Calculated properties

compound & symmetry & system & method & remark & result \\
\hline
niobium diboride & P6/mmm, hexagonal & vacancy-assisted Zr migration, on the Nb sublattice, in a pair with one Nb vacancy & PBEsol on r2SCAN geometries & not checked against measurements; activation energies built on it missed their lab check & migration energy in the (001) plane 6.34 eV; upper bound on the migration barrier for three-dimensional diffusion 9.70 eV; highest saddle-point energy for solute jumps, relative to the most stable solute–vacancy pair 6.34 eV \\
bare Au(111) & - & ordered monolayer of the phosphonic acid C6H2F5O3P (R-PO(OH)2 → RPO3H* + ½ H2, R = pentafluorophenyl), 3.43 molecules per nm², 2 per cell & rev-vdW-DF2 & this kind of calculation missed its lab check; such tilts were far too large; without the herringbone reconstruction & average chain tilt angle with respect to the surface normal 14.5 degrees \\
gaseous S(OtBu)2 & - & name: bis(tert-butoxo)sulfur & binary-encounter-Bethe (BEB) theory on G0W0 levels//ωB97X-D3(BJ) & this method missed its lab check & σ_max (total electron-impact ionization) 30.4 Å² \\
baddeleyite (zirconium oxide) & - & Ir_Zr defect, spin state with total moment 1 μB for defect charge -4 and 0 μB for defect charge -5 & HISS + one-dimensional multiphonon theory with HSE06 coupling & it has rearranged away from the named sites; one charge is never the lowest (negative U); other routes probably dominate; the repulsion is overstated; such values missed their lab check badly, and real capture can be far faster & direct multiphonon electron capture cross-section at 300 K, charge state -4 5.2e-23 cm² \\
α-Ga2O3 (R-3c) with Nb on 3.12% of the Ga sites (1.3×10²¹ cm⁻³) & - & periodic array of neutral dopants, at the undoped r2SCAN lattice, no spin-orbit coupling & LAK on r2SCAN geometries & not checked against measurements & total magnetic moment per dopant 1.93 μ_B; atom-resolved magnetic moment M(Nb) 1.48 μ_B; magnetic moment on the ligands of Nb 0.06 μ_B \\
Ruddlesden-Popper-type Sr5Ti4O13 with calcium substituting for 2 of the strontium atoms in 2 formula units & - & lowest arrangement found, stress-free, space group Cc, the ideal Ruddlesden-Popper cell's axes a ≤ b, single domain at 0 K and fixed strain & PBEsol & the same calculation in r2SCAN+rVV10 missed its lab check; a very soft mode makes the permittivity uncertain along one axis; functionals disagree over twofold along one direction; the cell is polar, so this may be a frozen ferroelectric's response & lowest principal value of the static dielectric constant κ 50.7; second-largest eigenvalue of the total (electronic + ionic) dielectric tensor 420; largest principal zero-frequency dielectric constant 640 \\
scission by aqueous OH⁻ of the Mo–N bond in a MoO2(OH)-NHMoO2OH cluster modeling the oxidized surface of molybdenum nitride & - & hydrolytic pathway, 1 M etchant, 3 added explicit waters & r2SCAN-D4/SMD//B3LYP-D4 & this method missed its lab check; the metal has fewer neighbors than in many solids, so may react far more easily than its film; the metal may hold too few waters; ωB97M-V's barriers on metals are below measured ones; forms with a further bridge, which can be much lower, were left out & effective activation Gibbs energy at 25 °C (maximum rise above the lowest preceding minimum, reactants included) 1.8 kJ/mol; log10 of the Eyring rate constant per bond (s⁻¹) at 25 °C and 1 M etchant 12.5 \\
19.6 O atoms nm⁻² on initially bare Si0.5Ge0.5(100) with p(2×2) buckled dimers & - & reaction O(g) → O(surface), 1.23 nm² surface cell & RPBE//r2SCAN+rVV10 & r2SCAN+rVV10 missed its lab check on metals; a rebuilt layer, which a real surface needn't reach; one random arrangement of the alloy & mean energy of reaction for building up this coverage from zero -6.35 eV \\
Ni(CH2CHCH2)Cp adsorbed on Al/Ni-terminated NiAl(110) precovered with 12.8 Al per nm² & - & surface cell area 0.94 nm² & r2SCAN+rVV10//rev-vdW-DF2 & the same calculation in rev-vdW-DF2 missed its lab check on clean surfaces; it binds differently on the clean surface & shift in adsorption energy vs. the clean surface (positive if weaker) -1.29 eV \\
free-standing slab model of the anatase (I41/amd) TiO2 (101) surface containing 6 cation layers & - & bare 2×1 supercell of 39 Å² with 1 Sr substituting for Ti and 1 O vacancy, dopants in cation layer 2 from the surface & PBEsol on r2SCAN+rVV10 geometries & not checked against measurements & solution energy (taking up rock-salt SrO and giving off rutile TiO2) 0.720 eV per Sr; doping-induced shift of the dopant-side vacuum level relative to the far-side vacuum level 0.26 eV \\
Mg diffusion along the coincidence-site-lattice interface between Cu(111) and O-terminated α-quartz SiO2(0001) & - & 4:1 coincidence cell, rotation angle 0°, SiO2 strained by 2.8% and 2.8% & r2SCAN & this method missed its lab check; an idealized interface & migration barrier of the Mg_Cu–V_Cu complex in the [-101] direction 2.61 eV; migration barrier of the Mg_Cu–V_Cu complex in the [1-21] direction 2.61 eV; E_m of the Mg interstitial/interstitialcy along [-101] 1.25 eV \\
surface reaction (CH3)2NNH2(ads) → N(CH3)2(ads) + NH2(ads) on CO-covered Ru(0001) (9.8 CO per nm²) & - & surface cell area 1.02 nm² & harmonic transition-state theory on RPBE//rev-vdW-DF2 & the layer rearranges into a higher form than its reference, and a lower one may exist; any barrier to entering the layer is left out; may be too fast, as any rise to the separated fragments isn't counted & log₁₀ of the reaction probability per gas-surface collision at 300 °C, without blocking by the layer -23.5 \\
vacuum-separated ZrO2 (101) slab containing 6 cation planes and constructed from the tetragonal structure (space group P42/nmc) & - & indexed on a 3.6 × 3.6 × 5.2 Å cell, with 2 H2O taken up on each face, doped with 2 Y for Zr and 1 O vacancy per 45 Å² cell, dopants in the outermost cation layer & r2SCAN+rVV10 & not checked against measurements & average bond-vector distortion on doping, cation layer 1 counted from the dopant side 0.38 Å; average bond-vector distortion on doping, cation layer 2 counted from the dopant side 0.14 Å; average bond-vector distortion on doping, cation layer 3 counted from the dopant side 0.06 Å; average bond-vector distortion on doping, cation layer 4 counted from the dopant side 0.02 Å; average bond-vector distortion on doping, cation layer 5 counted from the dopant side 0.01 Å; average bond-vector distortion on doping, cation layer 6 counted from the dopant side 0.00 Å \\
4H-carborundum & P63mc, hexagonal & O_C–S_C complex, 4H polytype, charge +2, on the C site with 4 Si at 1.89 Å, atom: S with 4 Si at 2.17 to 2.46 Å and 1 O at 2.75 Å, part of the defect & PBEsol ΔSCF on r2SCAN geometries & such values missed their lab check, which had only other elements & S 2p BE shift referenced to the sulfur-on-carbon defect with charge +2 -0.49 eV \\
CHCCHCH2CHC adsorbed on Pt(111) & - & - & rev-vdW-DF2 & - & q_Bader(ads) -0.23 e; Δφ on adsorption at 1.29 nm² per adsorbate -0.99 eV; highest unscaled harmonic adsorbate frequency ω_max 3036 1/cm \\
Ni2Al3 & P-3m1 & Cu on Al's site, the lowest of the inequivalent sites, rich limits set by the pure elements or spontaneous vacancies, ignoring other compounds & PBEsol on r2SCAN geometries & not checked against measurements & defect formation energy of dissolved Cu, Ni-rich chemical potentials, bulk Cu reference 0.26 eV; defect formation energy of dissolved Cu, Al-rich chemical potentials, bulk Cu reference 1.30 eV \\
SiFI3(ads) → SiFI2(ads) + I(ads) on C54-TiSi2(131) (Si/Ti termination, a < b < c) & - & - & optB88-vdW//rev-vdW-DF2 & the same calculation in rev-vdW-DF2 missed its lab check; it probably has a faster way to split; no saddle, as the path falls straight to the products; the top lies below the separated reactants or products & peak energy of the proposed reaction pathway with respect to the gaseous reactant -2.74 eV \\
amorphous gallium zinc oxide with an atomic Ga:Zn ratio of 2:1 & - & O atom (neighbours Ga at 1.81 Å (which has 4 O), Ga at 1.91 Å (5 O), Zn at 1.99 Å (4 O)), no defects, quench #4, broadening = 1 eV, energy calibrated to expt. ZnO peak & r2SCAN with half a core hole & not checked against measurements; a learned potential made the glass & O K-edge σ_abs at peak 1 of 4 1.17 Mb; O K-edge XAS intensity at the top of peak 2 of 4 (as a cross section) 0.97 Mb; absolute height of the 3rd of 4 oxygen K-edge absorption peaks 0.75 Mb; O K-edge XAS intensity at the top of peak 4 of 4 (as a cross section) 0.76 Mb \\
decomposition of surface-bound TaI5 to surface-bound TaI4 and I on Al-terminated Al3Ta(110) bearing an I precoverage of 5.7 per nm² & - & surface cell area 1.4 nm² & RPBE//rev-vdW-DF2 & the layer rearranges into a higher form than its reference, and a lower one may exist; no saddle was found on the path; the reactant is unbound in this method, so this means little & energy barrier of the proposed pathway from the adsorbed reactant 0.72 eV \\
amorphous InGaZnO4 & - & one Ar atom, at one cell's lowest site, centred 1.12 Å from the nearest atom of the undisturbed glass, closest contact Ar to O 2.69 Å & PBE0-D3(BJ) on r2SCAN+rVV10 geometries & not checked against measurements; a learned potential made the glass; bonds of the glass change & solution energy E_sol (gas-phase reference, negative = bound) 1.41 eV \\
rock-salt magnesia & - & As_i defect, charge state -1, free-carrier scattering neglected, defect concentration 1 × 10²⁰ cm⁻³, T = 300 K, RTA & HSE06 (partly with r2SCAN force constants) + T-matrix and Boltzmann transport & the same calculation in r2SCAN missed its lab check on dopants that give free carriers; the defect's scattering is probably a little low & frequency below which phonons carry 50% of the heat 6.3 THz; phonon mean free path at 50% cumulative thermal conductivity 17 nm \\
pristine GaAs(110) & - & O atom (bonded to O, and to 2 Ga of the surface) of intact adsorbed O2, surface coverage 0.74 nm⁻² & HSE06 ΔSCF on r2SCAN+rVV10 geometries & not checked against measurements; a bond of the surface opens; less sure, as electrons probably drifted into a level that the hole pulls down & O 1s CLS relative to O coordinated to 2 H in an isolated H2O molecule -3.23 eV \\
amorphous indium zinc oxide with an atomic In:Zn ratio of 1:2 & - & O atom (bonded to 2 In and 2 Zn; 2.90 Å from the defect) at an O vacancy with one H 3.9 Å away (charge -1; as H on metal; the missing O was bonded to 1 In and 3 Zn; the metals nearest to the vacant site are In at 1.7 Å, Zn at 1.8 Å, In at 2.4 Å, In at 2.5 Å and Zn at 3.2 Å) & LAK on r2SCAN geometries & such values missed their lab check; a learned potential made the glass; it may ionize in a larger cell; metals trap two of the electrons, and in HSE06 such forms are almost never as stable as charge +1; includes a lasting rearrangement of the glass & C_Q (e²qQ/h) of ¹⁷O -2.63 MHz \\
amorphous Ga-Zn oxide (Ga:Zn = 1:5) & - & Zn atom (bonded to 4 O; 3.83 Å from the defect) at an O vacancy with one H 2.3 Å away (charge -1; as H on metal; the missing O was bonded to 1 Ga and 3 Zn; the metals nearest to the vacant site are Zn at 1.3 Å, Ga at 1.5 Å, Zn at 2.0 Å, Zn at 2.4 Å and Zn at 3.5 Å) & LAK on r2SCAN geometries & such values missed their lab check; a learned potential made the glass; metals trap two of the electrons, and in HSE06 such forms are almost never as stable as charge +1 & ⁶⁷Zn quadrupolar coupling constant C_Q 26.7 MHz \\